{"compound": "gas-phase ion-pair formation e⁻ + Te2 → Te⁺ + Te⁻ + e⁻", "system": "parent molecule: ditellurium", "method": "r2SCAN-D4//ωB97X-D3(BJ)", "remark": "not checked against measurements", "thermochemical threshold energy at 0 K [eV]": 9.70}